A Ga atom (bonded to 4 O; 3.20 Å from the defect) at an O vacancy holding one H (charge +1; as H on metal; the missing O was bonded to 1 In and 2 Ga; nearest metals Ga at 2.1 Å, In at 2.5 Å, Ga at 2.6 Å, Ga at 3.2 Å and Ga at 3.4 Å) in amorphous In-Ga-Zn oxide (In:Ga:Zn = 1:4:1) was studied in r2SCAN meta-GGA (remark: not checked against measurements; a learned potential made the glass; without the cell's charged background, about 0.2 eV higher per unit of positive charge; with the core hole its sign may differ), where its Ga 1s XPS binding energy shift (initial-state approximation) referenced to the mean of all Ga sites in the defect-free film equals 0.24 eV and its change in the atom's initial-state Ga 1s binding energy on introducing the defect equals 0.18 eV.

Within ωB97M-V/SMD//B3LYP-D4, the aqueous cleavage of the Si-O bond of Si(OH)3-OSi(OH)2F (a cluster model of SiO2) by acid hydrolysis with H3O⁺ (3 further explicit waters, etchant at 1 mol/L, associative path) (remark: this method missed its lab check; the change with temperature is unreliable; a structure keeps a stray imaginary mode; probably too high, as the hydronium must stay beside the bond) is found to have an activation free energy at 80 °C (largest rise from the reactants or any earlier minimum) of 101.1 kJ mol⁻¹, a log10(k_Eyring/s⁻¹) per bond at 80 °C with 1 mol/L etchant of -2.1, an activation free energy at 160 °C (largest rise from the reactants or any earlier minimum) of 118.8 kJ mol⁻¹ and a log10(k_Eyring/s⁻¹) per bond at 160 °C with 1 mol/L etchant of -1.4.

Within RPBE ΔSCF on r2SCAN+rVV10 geometries, a C atom (in a molecule with no bond to the surface; bonded to H, 2 C and Pt; one of 4 alike) of intact adsorbed Pt(MeCp)Me3 on clean NiAl(110) slab (surface coverage 1.08 nm⁻²) (remark: its lab check passed, but had no case like this) is found to have a C 1s core-level binding energy (CLBE, Fermi-level reference, aligned to one measured peak) of 284.59 eV.

a Ge vacancy near the interface of SiO2 on Si0.75Ge0.25(110) strained to Si (4.6 Å into the Si0.75Ge0.25 from interface 2, at a site bonded to 4 Si, Fermi level at the VBM of Si0.75Ge0.25, against Ge) was studied in HSE06 hybrid DFT (remark: one site in one model; a nearby site is lower; a lower state of another sort isn't counted; includes a wider rearrangement of the stack; the carrier is trapped on other atoms nearby; its rebonding leaves an atom further out short of a bond; not checked against measurements), where its E^f (q = -1) equals 5.45 eV.

Within r2SCAN meta-GGA, an unsupported (100) film with a thickness of 1.22 nm, made of cubic AlPt (space group No. 198) (10 atomic layers, Al/Pt termination on both surfaces, each cut 0.92 Å above the next Al/Pt layer, ordered H adlayer on the top surface at 4.2 atoms/nm², T = 300 K, transport along the lower-conductance in-plane <100> direction) (remark: not checked against measurements) is found to have a ballistic Landauer conductance per width of 4.25 G₀/nm, an area-normalized ballistic conductance of 0.270 ×10¹⁵ S/m², an area-normalized ballistic conductance relative to bulk of 1.34, a conductivity normalised by its bulk value at the same constant τ of 1.09 and a ballistic conductance relative to the clean film along the same crystal direction of 0.851.

Si migration by the interstitial mechanism in TaN (space group P-62m) was studied in RPBE on r2SCAN geometries (remark: not checked against measurements), where its true interstitial energy above the ground-state configuration on a host lattice site equals 2.27 eV.

Vanadium (V, which isn't a vacancy) on Al's site in wurtzite AlN (space group P63mc) (charge 0, spin 1, about C3v symmetry, nucleus: Al with 4 N at 1.88 to 1.90 Å, 3.05 Å from the atom with the most spin, mean of 3 alike) was studied in DD-PBE0 on HSE06 geometries, where its ²⁷Al nuclear quadrupole coupling constant (NQCC) equals 1.69 MHz and its integrated spin magnetization in the atom's Voronoi volume equals 0.004 electrons.

Within PBEsol on r2SCAN geometries, Ti on Al's site in Ni2Al3 (space group P-3m1) (the lowest of the inequivalent sites, rich limits set by the pure elements or spontaneous vacancies, ignoring other compounds) (remark: not checked against measurements) is found to have a defect formation energy of dissolved Ti, Ni-rich chemical potentials, bulk Ti reference of -0.34 eV and a defect formation energy of dissolved Ti, Al-rich chemical potentials, bulk Ti reference of 0.69 eV.

interstitial O near the interface of SiO2 with the polar 4H-SiC faces, (0001) and (000-1) (0.6 Å into the amorphous SiO2 from interface 2, the C face, (000-1), of 4H-SiC against SiO2, bonded to 1 C + 2 Si at charge +2, bonded to 2 Si at charge -2) was studied in HSE06 hybrid DFT (remark: one site in one model; this method missed its lab check), where its C-13 Fermi-contact coupling constant of the atom with the highest spin density, charge state +1 equals -0.5 MHz.

atomic H adsorbed on Mo(321) precovered with 7.2 Cl per nm² (1.11 nm² cell) was studied in r2SCAN+rVV10//rev-vdW-DF2 (remark: the same calculation in rev-vdW-DF2 missed its lab check on clean surfaces), where its formation energy relative to H2(g) equals -0.73 eV and its adsorption energy penalty vs. the clean surface (positive = weaker binding) equals 0.17 eV.

the reaction Ru(Me-amd)2(CO)2* → Ru(CH3NC(CH3)NCH2)(Me-amd)(CO)2* + H* on Al-terminated RuAl(100) precovered with 13.6 H per nm² (1.61 nm² cell, Me-amd: N,N'-dimethylacetamidinate) was studied in harmonic transition-state theory on rev-vdW-DF2 (remark: this method missed its lab check on clean surfaces' barriers; may be too fast, as any rise to the separated fragments isn't counted), where its log10 of the rate constant of the forward reaction in s⁻¹ at 200 °C equals 2.6, its log10 of the rate constant of the forward reaction in s⁻¹ at 300 °C equals 4.2, its log10 of the rate constant of the forward reaction in s⁻¹ at 400 °C equals 5.2 and its log10 of the reactive uptake coefficient at 300 °C, excluding site blocking by the layer equals 0.0.

An O atom (bonded to 4 In; 3.20 Å from the defect) at an O vacancy with one H 2.8 Å away (charge -1; as H on metal; the missing O was bonded to 4 In; the metals nearest to the vacant site are In at 1.8 Å, In at 2.1 Å, In at 2.1 Å, In at 2.6 Å and In at 3.7 Å) in a-In2O3 was studied in r2SCAN meta-GGA (remark: not checked against measurements; a learned potential made the glass; it may ionize in a larger cell; metals trap two of the electrons, and in HSE06 such forms are almost never as stable as charge +1; without the cell's charged background, about 0.2 eV higher per unit of positive charge; with the core hole its sign may differ), where its O 1s XPS binding energy shift (initial-state approximation) referenced to the mean of all O sites in the defect-free film equals -0.15 eV and its change in the atom's initial-state O 1s binding energy on introducing the defect equals 0.09 eV.

Within r2SCAN on r2SCAN+rVV10 geometries, an O atom (in Cl2MoO2; bonded to Mo, and to Si of the surface) of reacted MoO2Cl2 (turned into BrCl2MoO2 (with Br from the slab, on Si)) on dimerized Si(100) (2×1) with a monolayer of Br, one on each dimer atom (surface coverage 0.85 nm⁻²) (remark: other products may be lower; less sure, as electrons probably drifted into a level that the hole pulls down) is found to have an atoms-in-molecules (AIM) charge on O with the core vacancy present and its charge counted of -0.84 e and a ΔN_Bader of the adsorbate (core-hole state minus ground state, overestimates charge transfer) of 0.48.

Si-N bond scission by aqueous H3PO4 in Si(NH2)2(OH)-NHSiH3 (a model cluster for Si3N4) (3 additional explicit water molecules, 1 M etchant, associative mechanism) was studied in ωB97M-V/SMD//B3LYP-D4 (remark: this method missed its lab check), where its ΔE(IM3, adduct) relative to separated reactants equals -123.6 kJ mol⁻¹, its electronic energy of the fourth TS, with 3 H atoms transferred, relative to separated reactants equals -88.3 kJ mol⁻¹, its electronic energy of INT4 (adduct) relative to the separated reactants equals -149.5 kJ mol⁻¹ and its electronic energy of TS5 (Si–N bond cleavage) relative to the separated reactants equals -103.9 kJ mol⁻¹.

surface-bound atomic fluorine on iridium (100) (F coverage 1.7 atoms/nm², lowest-energy site) was studied in BEEF-vdW on rescaled rev-vdW-DF2 geometries (remark: the same calculation in rev-vdW-DF2 missed its lab check on pure metals; the real surface reconstructs, unlike this one), where its F adsorption energy, reference gaseous HF minus one-half H2, negative = exothermic equals 0.02 eV.

Within r2SCAN+rVV10, an M-phase (P21/c) ZrO2 (001) film with 6 layers of metal ions and vacuum on both sides (2×1 lateral cell (54 Å²), no adsorbates, 1 substitutional Al at Zr sites and 1 H_i, dopants in the subsurface cation layer) (remark: not checked against measurements) is found to have a layer-resolved mean bond-vector change on doping, cation layer 1 from the dopant side of 0.26 Å, a layer-resolved mean bond-vector change on doping, cation layer 2 from the dopant side of 0.25 Å, a layer-resolved mean bond-vector change on doping, cation layer 3 from the dopant side of 0.07 Å, a layer-resolved mean bond-vector change on doping, cation layer 4 from the dopant side of 0.02 Å, a layer-resolved mean bond-vector change on doping, cation layer 5 from the dopant side of 0.01 Å and a layer-resolved mean bond-vector change on doping, cation layer 6 from the dopant side of 0.01 Å.

ZrO2 + 12.5 at.% La (cation basis), orthorhombic Pbca, antipolar, with 3.12% of O sites empty to balance the dopant charge (Zr28La4O62 SQS supercell, one configuration, matched to the polar phase's (001) plane at -2% biaxial strain, own lowest-energy orientation) was studied in HSE06 on r2SCAN+rVV10 geometries (remark: not checked against measurements), where its ΔE relative to the m-phase film equals -17.8 meV per formula unit.

La replacing Al in cubic ordered In0.25Al0.75As (space group No. 215) (ordered compound, μ_i set to the pure elements) was studied in HSE06 hybrid DFT (remark: a hybrid suits this metal reservoir poorly; not checked against measurements), where its formation energy (E_F = E_g/2) equals -0.02 eV, its equilibrium charge state for a mid-gap Fermi level equals 0.00 e and its E_form at the VBM (q = 0) equals -0.02 eV.

Within harmonic transition-state theory on RPBE//rev-vdW-DF2, surface AlH(CH3)2 splitting into AlH(CH3) and CH3, all adsorbed, on Al/Sc-terminated Al3Sc(111) precovered with 4.3 N(CH3)2 per nm² (1.16 nm² surface supercell) (remark: the barrier may be far too high, as the path may not begin at the reactant's lowest pose; the surface itself rearranges) is found to have a log10 of the rate constant of the forward reaction in s⁻¹ at 200 °C of -6.7, a log10 of the rate constant of the forward reaction in s⁻¹ at 300 °C of -3.3, a log10 of the rate constant of the forward reaction in s⁻¹ at 400 °C of -1.0 and a log10 of the reactive uptake coefficient at 300 °C, excluding site blocking by the layer of -19.3.

the reaction Ti(CH3)2Cp2* → Ti(CH2)(CH3)Cp2* + H* on Si-terminated C54-TiSi2(111) precovered with 8.8 Cl per nm² (1.82 nm² surface supercell) was studied in harmonic transition-state theory on rev-vdW-DF2 (remark: this method missed its lab check on clean surfaces' barriers; the surface itself rearranges; the layer rearranges into a lower form than its reference; the barrier may be far too high, as the path may not begin at the reactant's lowest pose; counts from the reactant's rearranged layer; the top may be too high, as its layer is in a higher form than the reactant's; may include a further rebuilding of the surface; only an estimate, as no saddle converged; may be too fast, as any rise to the separated fragments isn't counted), where its log10 of the rate constant of the forward reaction in s⁻¹ at 200 °C equals -16.9, its log10 of the rate constant of the forward reaction in s⁻¹ at 300 °C equals -11.5 and its log10 of the rate constant of the forward reaction in s⁻¹ at 400 °C equals -7.7.

Within HSE06 hybrid DFT, Cu on Hf's site in HfSiO4 (space group I41/amd) (net spin 3 μB at charge 0 and 2 μB at charge -1) (remark: the same atoms are lower as another defect; the spin is unsure; such energies were too low in their lab check) is found to have a classical (Franck-Condon) emission energy for radiative electron capture at charge 0 of 5.07 eV, a Franck-Condon photoionization energy for electron release from charge -1 of 7.15 eV, a vertical emission energy for radiative hole capture at charge state -1 of 0.09 eV and a vertical photoionisation energy for hole release from charge state 0 of 2.18 eV.

The reaction Te-O + HF → Te-F + H-O of one molecule with one Te-O bond in amorphous TeO2 (at one 1.84 Å bond picked for a low transition state and for a low product, with the attacked Te bonded to 3 O, and the leaving O to 1 Te) was studied in r2SCAN+rVV10 (remark: a learned potential made the glass; the molecule splits at another bond first; the attacked bond doesn't fully break), where its zero-point contribution to the energy of reaction (referenced to the isolated molecule and pristine glass) equals 0.09 eV.

Within rev-vdW-DF2, the reaction Ru(C6H6)(chd)* → Ru(chd)* + C6H6* on Ru(10-15) precovered with 11.8 H per nm² (1.69 nm² cell, chd: 1,3-cyclohexadiene) (remark: this method missed its lab check on clean surfaces' barriers) is found to have an apparent activation barrier, referenced to the gas-phase reactant of -2.30 eV.

Within transition-state theory on r2SCAN+rVV10, one HF molecule in Si40O70 model of amorphous SiOₓ with x = 1.75 (remark: not checked against measurements; the glass is a bond-switching model; may hold only below about 10^3 Pa; uncertain by an order of magnitude or more; a real film may be far more permeable; in some cells one of the path's saddles is unconfirmed, so the barrier may be too low) is found to have a log10 of the permeation coefficient in mol/(m·s·Pa) (low-pressure limit, 25 °C, median of 5 cells) of -17.3.

Ir(CH2CHCH)* → Ir* + CH2CHCH* on the Si-terminated IrSi(011) surface (b < a < c setting) with 15.3 Si nm⁻² preadsorbed (1.57 nm² surface supercell) was studied in RPBE//rev-vdW-DF2 (remark: the surface itself rearranges; the layer is metastable; the barrier may be too low, as DFT didn't follow the whole path), where its change in transition-state energy from the clean surface, with both energies relative to the gas equals -2.29 eV.

A C atom (in C6H18HfN3; bonded to 3 H and N; one of 6 alike) of the adsorbed product of the step O-H* + Hf(NMe2)4 → O-Hf(NMe2)3* + HNMe2 on hydroxylated monoclinic ZrO2 (-111) facet with 4.5 μ-OH groups per nm² (surface coverage 0.75 nm⁻²) was studied in HSE06 ΔSCF on r2SCAN+rVV10 geometries (remark: not checked against measurements; the product may have lower forms), where its carbon 1s core-electron binding-energy shift relative to C bonded to 3 H and N in gaseous Hf(NMe2)4, averaged over 8 such atoms equals -0.83 eV.

The band of the bend of OH bonded to Hf and In (the lower in wavenumber of 2 such; one mode per cell) at the reacting site after the step O-HfCl3* + H2O → O-HfCl2(OH)* + HCl (earlier: HfCl4 binds at O-H and loses Cl as HCl) on OH-terminated amorphous InGaZnO4 (6.9 OH nm⁻²) (1.2 nm² supercell) was studied in GGA-PBEsol (remark: such values missed their lab check in r2SCAN+rVV10; one small patch, and a learned potential made the glass; other bonds also changed, which the equation doesn't show; the product may have lower forms; less sure, as it couples to atoms that were held), where its harmonic frequency equals 447 cm-1.

The etch reaction CdF2(s) + 2 CH3OH(g) → Cd(OCH3)2(g) + 2 HF(g) of bulk CdF2 (space group Fm-3m) was studied in rev-vdW-DF2//r2SCAN+rVV10 (remark: only r2SCAN+rVV10 has a lab check's verdict), where its overall reaction energy per removed atom equals 3.28 eV.

An O atom (bonded to 1 In, 1 Ga and 1 Zn; 3.12 Å from the defect) at an O vacancy holding one H (charge +1; as H on metal; the missing O was bonded to 1 In, 1 Ga and 2 Zn; nearest metals Ga at 1.8 Å, Zn at 2.0 Å, In at 2.5 Å, Zn at 2.6 Å and Ga at 3.2 Å) in a-InGaZnO (In:Ga:Zn = 1:1:4) was studied in r2SCAN meta-GGA (remark: such values missed their lab check; a learned potential made the glass), where its nuclear quadrupole coupling constant C_Q of ¹⁷O equals 4.65 MHz and its η_Q equals 0.51.

Within HSE06 hybrid DFT, interstitial Ar in alpha-calcium fluoride (in the lowest-energy configuration along its migration path) (remark: not checked against measurements) is found to have a defect relaxation volume for q = 0 of 22.5 Å^3.

interstitial O near the interface of SiO2 on Si(001) (0.4 Å into the Si from interface 1, bonded to 2 Si at charge +2, bonded to 2 Si at charge -2) was studied in HSE06 hybrid DFT (remark: one site in one model; one charge is only metastable; includes a wider rearrangement of the stack; its rebonding leaves an atom further out short of a bond; the defect moves or rebonds away from this site; this method missed its lab check; includes rebonding), where its ΔQ between the relaxed geometries of charge states 0 and -2 equals 13.9 amu^½ Å.

A B substitutional adjacent to a Bi substitutional in germanium (at the measured lattice, charge 0, atom: B with 3 Ge at 2.13 Å and 1 Bi at 2.41 Å, part of the defect) was studied in HSE06 ΔSCF on r2SCAN geometries (remark: such values missed their lab check, which had only other elements; one k-point can split like atoms by about 0.3 eV), where its ΔE_B(B 1s) relative to B_Ge (q = -1) equals 0.44 eV.